Compound; Symmetry; System; Functional; Result
Pt5S4Se3Te3; P1; neutral S-on-Se antisite (site 3 of 3), 30-atom cell; rVV10; density of electronic states g(E) within roughly 0.4 eV on either side of the Fermi level 0.289 states/eV per atom
L10 CoPt; #123; substitutional Ir on the Pt site (Ir_{Pt}), x_Ir = 25%; DFT (r2SCAN); "density of electronic states g(E) within roughly 0.4 eV on either side of the Fermi level 0.844 states/eV per atom; spin polarization P close to the Fermi level -54.93 %; total spin moment per cell 10.24 Bohr magnetons; largest local magnetic moment (spin contribution) 2.161 Bohr magnetons"
monoclinic Y4GeBiSe2; #10; neutral C at an interstitial site (C_{i}), calculated in a cell of 32 atoms; mBEEF; density of electronic states g(E) within roughly 0.4 eV on either side of the Fermi level 0.281 states/eV per atom
monoclinic Ti2Co3NiSi2Ge2; #5; -; r2SCAN+rVV10; "density of electronic states g(E) within roughly 0.4 eV on either side of the Fermi level 0.663 states/eV per atom; ΔH_mix relative to Ti2Co3NiSi4 (C222) and Ti2Co3NiGe4 (C222) 1.978 meV/atom"